Computed values

## AgLi3H4 in R-3m, No. 166
DFT-PBEsol results
mean electron mass: 0.14 m_e

## ScInN2 in P4/mmm
DFT-PBE results
mean electron mass: 0.09 m_e

## ReO3-type AlF3, -1% (001) biaxial strain
DFT-PBEsol results
mean electron mass: 0.55 m_e

## ordered LiTa0.5Nb0.5O3 in R3, No. 146, +1.5% (10-10) biaxial strain
DFT-PBEsol results
remark: doubtful
mean electron mass: 2.12 m_e

## Zn3Be2S3Se2 in R3m, No. 160
PBE+D3 results
mean electron mass: 0.22 m_e

## SrI2 in Fm-3m
PBE+D3(BJ) results
mean electron mass: 0.53 m_e

## Al3Ga3As5Sb in Cm, No. 8, -1% (001) biaxial strain
DFT-PBE results
mean electron mass: 0.06 m_e

## 14H-SiC in P3m1
DFT-PBE results
mean electron mass: 0.47 m_e
measured: SiC (α, P63mc): electron mass 0.6 m_e (averaged effective mass)

## cubic SnK2Cl6
WC results
mean electron mass: 0.46 m_e

## Sc3YGaN5 in R3m
WC results
remark: doubtful: the gap is so narrow that the bands may be inverted
mean electron mass: 0.28 m_e

## W3MoS4Se4 in P3m1, -2% biaxial strain in the (0001) plane
PBE+D3(BJ) results
mean electron mass: 0.47 m_e

## Al4P3As in I-42m
DFT-PBEsol results
mean electron mass: 0.30 m_e

## BiSr2AsO6 in I4/m, No. 87
DFT-PBE results
mean electron mass: 0.44 m_e

## Ga3Sc4BN8 in Pm, No. 6, under 1.5 GPa pressure
DFT-PBE results
mean electron mass: 0.34 m_e

## Al4Se3S in P3m1
PBE+D3 results
mean electron mass: 0.73 m_e

## SnSi7C8 in Cm, -3% uniaxial strain along [001]
DFT (LDA) results
mean electron mass: 0.35 m_e

## ordered Ge0.1Si0.9 in I-4m2, No. 119, uniaxial strain ∥ [100]: -1.6%
DFT-PBEsol results
remark: doubtful: the gap is so narrow that the bands may be inverted
mean electron mass: 0.26 m_e

## Ge5Si9 in R3m, No. 160, uniaxial strain ∥ [0001]: -0.75%
GFN1-xTB (tight binding) results
mean electron mass: 0.33 m_e

## CdK2SiSe4 in I-4, No. 82
LAK results
mean electron mass: 0.30 m_e

## Pb2SSe, sheet, +0.5% biaxial strain in its plane
DFT-PBE results
remark: doubtful
mean electron mass: 0.16 m_e

## AlB3N4 in Imm2, No. 44
GFN1-xTB (tight binding) results
remark: doubtful: it relaxed to a cell whose proportions differ from the given one's by over 8%
mean electron mass: 1.22 m_e

## ordered RbTa0.5Nb0.5O3 in Pmm2, No. 25, under 5 GPa pressure
DFT-PBE results
mean electron mass: 0.47 m_e

## Y3Si6N11 in P4bm, No. 100
DFT-PBE results
remark: doubtful
mean electron mass: 1.04 m_e

## ordered Cd0.5Mg0.5Ga2O4 in F-43m, No. 216
DFT-PBEsol results
mean electron mass: 0.24 m_e